Computed values

Ca1 Cd2 Se4 Zn1 (I-42m) by r²SCAN+rVV10 → shear modulus 11 GPa, Young's modulus 31 GPa
Ca3 Ni2 Sn7 (Cmmm) by PBEsol → shear modulus 22 GPa, Young's modulus 60 GPa